| crystal | system | functional | remark | shortest bond length O-H [Å] | longest bond length O-H [Å] | bond length O-Al [Å] | hydrogen-bond length from H to its acceptor (donated to O) [Å] |
|---|---|---|---|---|---|---|---|
| hydroxylated α-Al2O3(0001) surface with 5.1 terminal and 5.1 bridging OH groups per nm² | surface O atom (bonded to 2 H and Al; donating an H bond to O; 0.3 Å below the adsorbate-free surface's top heavy atom) beside intact adsorbed pyridine, areal coverage of 0.73 per square nanometer | r²SCAN+rVV10 | a bond of the surface opens | 0.97 | 1.02 | 1.96 | 1.53 |